Computed values

Mg on In's site in CdInPSe (R3m) was studied in a hydrogen-like model (on r2SCAN+rVV10's band mass) (remark: a hydrogen-like estimate), where its acceptor ionization energy equals 0.05 eV and its trap depth of the deepest defect level, relative to the nearest band edge equals 0.05 eV.

Within r2SCAN, against HSE06's band edges, the point defect Sr_Sc in rhombohedral scandium oxide (No. 167) is found to have an acceptor ionization energy of 1.24 eV, a defect PL peak position of 3.58 eV and a classical energy barrier to non-radiative capture at the defect of 2.64 eV.

The point defect Mg_Ga in tetragonal CuZn2GaTe4 (No. 121) was studied in a hydrogen-like model (on r2SCAN's band mass) (remark: a hydrogen-like estimate), where its acceptor ionization energy equals 0.04 eV and its trap depth of the deepest defect level, relative to the nearest band edge equals 0.04 eV.

The point defect V_Ga in monoclinic GaAlSe3 (No. 9) was studied in a hydrogen-like model (on r2SCAN+rVV10's band mass) (remark: a hydrogen-like estimate), where its acceptor ionization energy equals 0.10 eV.

The point defect C_As in cubic ordered GaAs0.75P0.25 (No. 215) was studied in a hydrogen-like model (on r2SCAN's band mass) (remark: a hydrogen-like estimate), where its acceptor ionization energy equals 0.04 eV and its trap depth of the deepest defect level, relative to the nearest band edge equals 0.04 eV.

Within r2SCAN, against HSE06's band edges, the point defect Cr_Si in tetragonal Zn2GeSiP4 (No. 82) is found to have an acceptor ionization energy of 1.23 eV and a trap depth of the deepest defect level, relative to the nearest band edge of 0.65 eV.

Within a hydrogen-like model (on r2SCAN's band mass), Cd on In's site in In3GaP4 (P-43m) (remark: a hydrogen-like estimate) is found to have an acceptor ionization energy of 0.05 eV and a trap depth of the deepest defect level, relative to the nearest band edge of 0.05 eV.

Within r2SCAN+rVV10, against HSE06's band edges, the point defect Mg_Sc in orthorhombic Ba3ScBi3 (No. 64) is found to have an acceptor ionization energy of 0.22 eV, a trap depth of the deepest defect level, relative to the nearest band edge of 0.22 eV, a defect PL peak position of 0.82 eV and a classical energy barrier to non-radiative capture at the defect of 0.85 eV.

The point defect P_Te in tetragonal Mg2CdZn2Te5 (No. 119) was studied in r2SCAN+rVV10, against HSE06's band edges, where its acceptor ionization energy equals 0.37 eV and its trap depth of the deepest defect level, relative to the nearest band edge equals 0.37 eV.

Within r2SCAN+rVV10, against HSE06's band edges, the point defect Yb_Bi in trigonal Bi4As2Se3 (No. 164) is found to have an acceptor ionization energy of 0.35 eV and a trap depth of the deepest defect level, relative to the nearest band edge of 0.26 eV.

The point defect Au_Mg in tetragonal ordered Mg0.5Zn0.5Te (No. 115) was studied in r2SCAN+rVV10, against HSE06's band edges, where its acceptor ionization energy equals 0.91 eV and its trap depth of the deepest defect level, relative to the nearest band edge equals 0.91 eV.

Within r2SCAN, against HSE06's band edges, Sn on Te's site in alpha-TeO2 (P41212) is found to have an acceptor ionization energy of 2.26 eV, a trap depth of the deepest defect level, relative to the nearest band edge of 1.90 eV, a defect PL peak position of 1.27 eV and a classical energy barrier to non-radiative capture at the defect of 0.41 eV.